Calculated properties

Q: What does HSE06 give for Gd2Li2Sb2Se9 (space group Pbam)?
A: The calculated smallest direct band-gap energy Eg,dir is 1.03 eV.